When V$_{2}$TaSiC$_{4}$ (P3m1) ((10$\bar{1}$0) plane strained biaxially by +1%) is calculated with HISS, the calculated band gap is 0.00 eV. We ran HSE on ordered Sn$_{0.375}$Si$_{0.125}$Ge$_{0.5}$ (Amm2) and found that its volume is 26.9 Å³/atom. When W$_{2}$P$_{3}$ (P6$_{3}$/mmc) is calculated with vdW-DF-cx, the density of states within about 0.2 eV of the Fermi level is 0.649 states/eV per atom. When Sc$_{2}$HgSe$_{4}$ (P$\bar{4}$2m) is calculated with PET-OMat-S (machine-learned potential), the shear modulus (Hill average) is 7.90 GPa, the Young's modulus (Hill average) is 21.38 GPa, the elastic constant C11 is 30.89 GPa, the elastic constant C12 is 22.83 GPa, the elastic constant C13 is 19.88 GPa and the elastic constant C33 is 31.31 GPa. We ran r²SCAN on MgBaS$_{2}$ (Cmcm) and found that its volume is 26.3 Å³/atom. When HgCa$_{2}$SSe$_{2}$ (Cmc2$_{1}$) is calculated with GGA-PBEsol, the hole mass (harmonic mean over directions) is 0.895 m_e, the shear modulus (Hill average) is 10.40 GPa, the Young's modulus (Hill average) is 28.84 GPa, the Poisson's ratio (Hill average) is 0.387 and the longitudinal speed of sound in a polycrystal is 3.529 km/s. We ran r2SCAN+SOC on SnAu$_{2}$Sb (R3m) (remark: doubtful: it includes the strain energy of another functional's geometry) and found that its energy of formation is 0.00 eV/atom. Experimentally, unstrained AgNO3 (Pbca) has a refractive index of 1.729 (at 589 nm). When lunar caustic (R$\bar{3}$c) ([0001], [11$\bar{2}$0] shear strain component = +1.5%) is calculated with r²SCAN, the lowest optical phonon at the zone centre (negative if imaginary) is -45.88 cm⁻¹, the mean electronic relative permittivity is 3.477 and the long-wavelength refractive index (mean over directions) is 1.865.